{"compound": "As4Cd2Ge", "space_group": "Pnma", "method": "r²SCAN + SOC", "remark": "The undoped crystal's own electrons and holes change the coefficient by 10 μV/K or more up to 10¹⁸ per cm³ at 600 K and up to 10¹⁹ at 900 K, and the second set's often at heavier doping and lower temperature too. Those values, of which some even have their sign reversed, hang on the gap, and on giving electrons and holes the same relaxation time. r2SCAN usually makes a gap too narrow. HSE06 gives these bands a gap of 0.66 eV", "σ/τ (undoped, 300 K) [×10¹⁸ per Ω m s]": 0.00078, "σ/τ (undoped, 600 K) [×10¹⁸ per Ω m s]": 0.091, "σ/τ (undoped, 900 K) [×10¹⁸ per Ω m s]": 0.60}
{"compound": "D019 Ti3In", "space_group": "P63/mmc", "system": "at 600 K", "method": "r2SCAN meta-GGA", "remark": "metallic, and in good metals electrons carry most of the heat; by r2SCAN, their part is 10 W/(m K) at 300 K; the lattice part leaves out scattering by electrons, so may be too high", "phonon thermal conductivity along the a axis [W m⁻¹ K⁻¹]": 3.8, "κ_lat (b axis) [W m⁻¹ K⁻¹]": 3.8, "lattice thermal conductivity κl in the c direction [W m⁻¹ K⁻¹]": 6.0}
{"compound": "Ag2GeO3", "space_group": "Cmc21", "method": "r2SCAN meta-GGA", "highest lattice vibrational frequency [cm^-1]": 808, "maximum ωLO(Γ) [cm^-1]": 808, "average phonon wavenumber [cm^-1]": 289, "Debye temperature θD from the average phonon frequency [K]": 555, "width of the widest forbidden frequency range between phonon bands [cm^-1]": 174, "zero-point energy correction [meV atom⁻¹]": 53.8}
{"compound": "O4TaTm", "space_group": "P2/c", "method": "r2SCAN meta-GGA", "O a-axis RMS displacement at 298 K [Å]": 0.074, "b-axis RMS displacement of O at 298 K [Å]": 0.076, "root-mean-square displacement of oxygen along the c axis at 298 K [Å]": 0.077}
{"compound": "Bi2SSe2", "space_group": "R-3m", "system": "holes", "method": "HSE06 + SOC", "peak thermoelectric power factor per relaxation time at 300 K [×10¹⁰ W/(m K² s)]": 15, "peak thermoelectric power factor per relaxation time at 600 K [×10¹⁰ W/(m K² s)]": 33, "peak thermoelectric power factor per relaxation time at 900 K [×10¹⁰ W/(m K² s)]": 54}
{"compound": "CMgN2", "space_group": "R-3m", "system": "electron transport", "method": "r²SCAN + SOC", "thermopower at 900 K for a doping level of 1e+18 cm⁻³ [μV K⁻¹]": -739, "thermopower at 900 K for a doping level of 1e+19 cm⁻³ [μV K⁻¹]": -541, "thermopower at 900 K for a doping level of 1e+20 cm⁻³ [μV K⁻¹]": -344, "thermopower at 900 K for a doping level of 1e+21 cm⁻³ [μV K⁻¹]": -160}
{"compound": "Ba2Bi2Mg", "space_group": "Ibam", "method": "HSE06 + SOC", "intrinsic thermopower at 300 K with a scattering rate proportional to the density of states [μV K⁻¹]": 50, "intrinsic thermopower at 600 K with a scattering rate proportional to the density of states [μV K⁻¹]": 15, "intrinsic thermopower at 900 K with a scattering rate proportional to the density of states [μV K⁻¹]": 30}
{"compound": "CaLiSb", "space_group": "Pnma", "method": "HSE06 + SOC", "intrinsic a-axis conductivity normalised by the relaxation time τ at 600 K [×10¹⁸ per Ω m s]": 0.00021, "intrinsic a-axis conductivity normalised by the relaxation time τ at 900 K [×10¹⁸ per Ω m s]": 0.011, "undoped electrical conductivity over relaxation time along the b axis at 600 K [×10¹⁸ per Ω m s]": 0.00018, "undoped electrical conductivity over relaxation time along the b axis at 900 K [×10¹⁸ per Ω m s]": 0.011, "undoped conductivity σ along lattice vector c divided by scattering time τ at 600 K [×10¹⁸ per Ω m s]": 0.00015, "undoped conductivity σ along lattice vector c divided by scattering time τ at 900 K [×10¹⁸ per Ω m s]": 0.0092}
{"compound": "Bi3STe2", "space_group": "P-3m1", "method": "r²SCAN+rVV10", "Bi phonon band center [cm^-1]": 70, "Te phonon band center [cm^-1]": 92, "S phonon band center [cm^-1]": 172}
{"compound": "BeCN2", "space_group": "I-4m2", "method": "r2SCAN meta-GGA", "high-frequency dielectric constant ε∞": 3.49, "ε_ionic": 2.91, "refractive index": 1.87, "birefringence δ": 0.648, "below-bandgap Fresnel reflectance": 0.092, "clamped-ion polarisability [Å³ per formula unit]": 4.09}
{"compound": "AgCuHgSe4Sn", "space_group": "I-4", "method": "r²SCAN+rVV10", "electronic density of states N(EF) with SO coupling [per eV per atom]": 0.00}
{"compound": "IO6RbSn", "space_group": "P6322", "system": "at 600 K", "method": "r2SCAN meta-GGA", "lattice thermal conductivity κL [W m⁻¹ K⁻¹]": 2.3, "isotopically pure κph [W m⁻¹ K⁻¹]": 2.3, "polycrystalline lattice thermal conductivity (100 nm grain size) [W m⁻¹ K⁻¹]": 1.9, "lattice thermal diffusivity [mm²/s]": 1.0, "volumetric specific heat at constant volume [MJ/(m³ K)]": 2.22, "mode-heat-capacity-weighted average anharmonic linewidth as a percentage of frequency": 3.0}
{"compound": "AgCuO2", "space_group": "C2/m", "system": "electrons", "method": "r²SCAN + SOC", "remark": "The undoped crystal's own electrons and holes change the coefficient by 10 μV/K or more up to 10²⁰ per cm³ at 300 K, up to 10²¹ at 600 K and up to 10²¹ at 900 K, and the second set's often at heavier doping and lower temperature too. Those values hang on the overlap, and on giving electrons and holes the same relaxation time. r2SCAN can close a real gap. HSE06 gives these bands a gap of 0.83 eV", "peak thermoelectric power factor per relaxation time at 300 K [×10¹⁰ W/(m K² s)]": 30, "peak thermoelectric power factor per relaxation time at 600 K [×10¹⁰ W/(m K² s)]": 40, "peak thermoelectric power factor per relaxation time at 900 K [×10¹⁰ W/(m K² s)]": 30}
{"compound": "BaMg2O3", "space_group": "Immm", "system": "at 600 K", "method": "r2SCAN meta-GGA", "frequency at 50% cumulative lattice thermal conductivity for 100 nm grains [cm^-1]": 211, "frequency at 90% cumulative lattice thermal conductivity for 100 nm grains [cm^-1]": 429}
{"compound": "cubic Hf3N4", "space_group": "I-43d", "system": "at 300 K", "method": "r2SCAN meta-GGA", "lattice thermal conductivity κL [W m⁻¹ K⁻¹]": 6.8, "isotopically pure κph [W m⁻¹ K⁻¹]": 7.3, "polycrystalline lattice thermal conductivity (100 nm grain size) [W m⁻¹ K⁻¹]": 5.6, "lattice thermal diffusivity [mm²/s]": 2.3, "volumetric specific heat at constant volume [MJ/(m³ K)]": 2.91, "mode-heat-capacity-weighted average anharmonic linewidth as a percentage of frequency": 1.4}
{"compound": "F6MgPdZn", "space_group": "P-31c", "system": "at 300 K", "method": "r2SCAN meta-GGA", "frequency at 50% cumulative lattice thermal conductivity for 100 nm grains [cm^-1]": 74, "frequency at 90% cumulative lattice thermal conductivity for 100 nm grains [cm^-1]": 163}